DFT results

r2SCAN run on 2H-WSe2 [P6_3/mmc], Re–P complex (Re_W–P_Se), 2H phase, experimental lattice parameters, 0 charge state, Cs symmetry finished: length of the defect's P-Re bond = 2.423 Å, net spin magnetic moment = 0 Bohr magnetons